DFT results

Task: estimate the ωB97M-V//r2SCAN+rVV10 result for the reaction OH* + MeSO3H → O3SMe* + H2O (surface group's replacement) on hydroxylated β-Ga2O3 substrate, (010) face, OH site density 5.8 nm^-2 (terminal) and 5.8 nm^-2 (bridging) (cell cross-section 1.37 nm² parallel to the surface) (remark: not checked against measurements).
Answer: adsorption energy before reaction (negative if bound) -1.08 eV, E(separated products) − E(separated reactants) -1.01 eV, E(adsorbed products) − E(separated reactants), before desorption -1.74 eV and product desorption energy 0.74 eV

Task: estimate the RPBE//r2SCAN+rVV10 result for the reaction MeOH → OMe* + H* (dissociative adsorption) on bare β-Si3N4(0001) (calculated in a cell of 1.50 square nanometers) (remark: not checked against measurements).
Answer: reactant adsorption energy (negative if bound) -0.83 eV, product energy relative to the isolated reactants -2.53 eV and reaction energy (from the separated reactants to the product, at the best site found) -3.03 eV

Q: What does HSE06-D3(BJ)//r2SCAN+rVV10 give for the reaction O-SiH(NMe2)2* + NH3 → O-SiH(NH2)(NMe2)* + HNMe2 (co-reactant's ligand exchange; following O-H* + SiH(NMe2)3 → O-SiH(NMe2)2* + HNMe2; the grafted Si is bonded to one O of the surface) on hydroxylated (101) surface of α-cristobalite SiO2, 4.9 OH nm⁻², all single silanols (cell cross-section 1.63 nm² parallel to the surface) (remark: not checked against measurements)?
A: The adsorption energy before reaction (negative if bound) is -0.70 eV, the E(separated products) − E(separated reactants) is 0.23 eV, the reaction energy at the most stable site found, from separated reactants to separated products is -0.09 eV, the E(adsorbed products) − E(separated reactants), before desorption is -0.55 eV and the product desorption energy is 0.77 eV.

Task: estimate the HSE06-D3(BJ)//r2SCAN+rVV10 result for the reaction O-H* + AlMe2(OiPr) → O-AlMe(OiPr)* + CH4 (first ligand exchange) on α-Al2O3(0001), hydroxylated, 15.3 bridging OH groups/nm² (cell cross-section 1.37 nm² parallel to the surface) (remark: not checked against measurements).
Answer: adsorption energy before reaction (negative if bound) -2.33 eV, E(separated products) − E(separated reactants) -2.70 eV, reaction energy at the most stable site found, from separated reactants to separated products -3.11 eV, E(adsorbed products) − E(separated reactants), before desorption -2.90 eV and product desorption energy 0.20 eV

Task: estimate the rev-vdW-DF2//r2SCAN+rVV10 result for the reaction O-H* + GaEt3 → O-GaEt2* + C2H6 (first ligand exchange) on hydroxylated monoclinic HfO2(-111), with 2.3 terminal OH and 2.3 bridging OH per nm² (1.31 nm² cell) (remark: not checked against measurements).
Answer: adsorption energy before reaction (negative if bound) -1.24 eV and reaction energy at the most stable site found, from separated reactants to separated products -2.19 eV

Task: estimate the r2SCAN+rVV10 result for the reaction Si-H* + InMe3 → Si-InMe2* + CH4 (ligand exchange on a hydrogen-ended surface) on H-terminated Si(100)-(2×1) with one H per dimer atom (cell cross-section 1.18 nm² parallel to the surface) (remark: not checked against measurements).
Answer: adsorption energy before reaction (negative if bound) -0.48 eV, E(separated products) − E(separated reactants) -1.22 eV, E(adsorbed products) − E(separated reactants), before desorption -1.42 eV and product desorption energy 0.20 eV

Task: estimate the HSE06-D3(BJ)//r2SCAN+rVV10 result for the ligand transfer F* + SiCl4 → Cl* + SiFCl3, which hands Cl to a top Hf atom (originally bonded to 6 F) on (100) HfF4 surface (simulation cell with a 1.52 nm² cross-section parallel to the surface) (remark: not checked against measurements).
Answer: adsorption energy before reaction (negative if bound) -0.57 eV, energy of reaction between the separated reactants and the separated products -0.29 eV, energy of the adsorbed products relative to the separated reactants, before desorption -0.64 eV and E_des of the gaseous product 0.36 eV

Q: What does HSE06-D3(BJ)//r2SCAN+rVV10 give for the reaction AsH2C(CH3)3(g) → AsHC(CH3)3* + H* (dissociative adsorption) at the two atoms of one dimer (bare Ge and bare Ge) on Si(001)-(2×1):H surface, apart from the reacting sites (cell cross-section 2.36 nm² parallel to the surface) (remark: not checked against measurements)?
A: The adsorption energy before reaction (negative if bound) is -1.47 eV and the reaction energy ΔE, separated reactants → product is -2.29 eV.

Task: estimate the r2SCAN+rVV10 result for the reaction SiH2Cl2(g) → SiH2Cl* + Cl* (dissociative adsorption; SiH2Cl goes to the C atom and Cl to the Si atom) at two bonded surface atoms (bare Si and bare C) on otherwise H-terminated 4H-SiC(11-20) (cell cross-section 1.07 nm² parallel to the surface) (remark: not checked against measurements).
Answer: adsorption energy before reaction (negative if bound) -0.50 eV and reaction energy ΔE, separated reactants → product -2.43 eV

Q: What does ωB97M-V//r2SCAN+rVV10 give for the ligand transfer O* + NbCl5 → O-NbCl4* + Cl*, which hands Cl to a top In atom (originally bonded to 5 O) on (111)-oriented bixbyite In2O3 with a clean surface (simulation cell with a 1.78 nm² cross-section parallel to the surface) (remark: not checked against measurements)?
A: The adsorption energy before reaction (negative if bound) is -3.08 eV.

Task: estimate the RPBE//r2SCAN+rVV10 result for the ligand transfer O* + Hacac → O-H* + acac*, which hands acac to a top Sn atom (originally bonded to 5 O) on pristine rutile SnO2(110) (simulation cell with a 1.29 nm² cross-section parallel to the surface) (remark: not checked against measurements; sensitive to the slab's thickness).
Answer: adsorption energy before reaction (negative if bound) -0.22 eV and ΔE_rxn (separated reactants → product) -1.08 eV

Q: What does r2SCAN+rVV10 give for the reaction MoF6 → MoF5* + F* (dissociative adsorption) on bare Ru(0001) (1.01 nm² cell) (remark: not checked against measurements)?
A: The adsorption energy before reaction (negative if bound) is -2.33 eV, the reaction energy ΔE, separated reactants → product is -2.75 eV and the E(product, best site found) − E(separated reactants) is -2.96 eV.

Task: estimate the HSE06-D3(BJ)//r2SCAN+rVV10 result for the reaction SiHCl3(g) + H* → SiHCl2* + HCl(g) (exchange with a surface group; the two bonds swap partners) at a surface Ge atom on H-terminated Ge(111) (cell cross-section 1.25 nm² parallel to the surface) (remark: not checked against measurements).
Answer: adsorption energy before reaction (negative if bound) -0.40 eV, E(separated products) − E(separated reactants) 0.20 eV, E(adsorbed products) − E(separated reactants), before desorption -0.04 eV and product desorption energy 0.24 eV

Task: estimate the r2SCAN+rVV10 result for the ligand transfer F* + SiCl2(CH3)2 → Cl* + SiFCl(CH3)2, which hands Cl to a top In atom (originally bonded to 6 F) on (01-12) InF3 surface (simulation cell with a 1.17 nm² cross-section parallel to the surface) (remark: not checked against measurements).
Answer: adsorption energy before reaction (negative if bound) -0.52 eV, energy of reaction between the separated reactants and the separated products -0.79 eV, energy of the adsorbed products relative to the separated reactants, before desorption -1.22 eV and E_des of the gaseous product 0.44 eV

Task: estimate the RPBE//r2SCAN+rVV10 result for the ligand transfer F* + Sn(acac)2 → acac* + SnF(acac), which hands acac to a top La atom (originally bonded to 9 F) on LaF3(0001) (1.33 nm² cell) (remark: not checked against measurements).
Answer: adsorption energy before reaction (negative if bound) 0.67 eV and energy of the adsorbed products relative to the separated reactants, before desorption 0.70 eV